Computed values

formula  case  method  remark  O K-edge absorption cross section at the 1st of 2 peaks [Mb]  O K-edge XANES peak height (absolute cross section, 2nd of 2 peaks) [Mb]
a-InGaZnO₄ cooled at a rate of 3 × 10¹² K/s  O atom (neighbours Ga at 1.80 Å (which has 4 O), In at 2.08 Å (6 O), In at 2.31 Å (5 O)), pristine structure from quench run 1, 1 eV line broadening, absolute energy scale set by the measured peak of ZnO  r2SCAN with half a core hole  not checked against measurements; a learned potential made the glass  0.99  1.03